Simulation summary

amorphous ternary oxide containing indium and gallium in a mole ratio of 1 to 5, O atom (bonded to 4 In at 2.08 to 2.55 Å), defect-free, quenched sample 3 by HSE06 on r2SCAN geometries (remark: such values missed their lab check; a learned potential made the glass; the sign means little, as η is near 1) => NQCC C_Q for ¹⁷O -4.14 MHz
InGaZnO4 (amorphous, low density, 4.75 g/cm³), O atom (bonded to 1 In and 2 Ga; 2.80 Å from the defect) at two interstitial H from a split H2 (charge 0; as one H on metal and a hydroxyl; the metals nearest to either H are Zn at 1.9 Å, In at 1.9 Å, Ga at 2.4 Å, In at 2.5 Å and Zn at 3.2 Å) by LAK on r2SCAN geometries (remark: such values missed their lab check; a learned potential made the glass) => NQCC C_Q for ¹⁷O 4.49 MHz
a-InGaZnO (In:Ga:Zn = 3:1:1), O atom (bonded to 3 Ga; 3.00 Å from the defect) at interstitial H (charge -1; as H on metal; nearest metals In at 1.8 Å, In at 2.3 Å, In at 2.7 Å, In at 3.0 Å and Ga at 3.2 Å) by r2SCAN (remark: such values missed their lab check; a learned potential made the glass; usually not the lowest form at this charge) => NQCC C_Q for ¹⁷O 5.20 MHz, quadrupolar asymmetry parameter η_Q 0.12
amorphous In-Ga oxide (In:Ga = 1:1), O atom (bonded to 1 In and 2 Ga; 3.72 Å from the defect) (the lower in coupling of 2 such) at interstitial H (charge -1; as a hydroxyl; nearest metals In at 2.4 Å, Ga at 2.6 Å, In at 2.8 Å, Ga at 3.1 Å and Ga at 3.3 Å) by HSE06 on r2SCAN geometries (remark: such values missed their lab check; a learned potential made the glass; metals trap two of the electrons, and in HSE06 such forms are almost never as stable as charge +1) => NQCC C_Q for ¹⁷O 4.28 MHz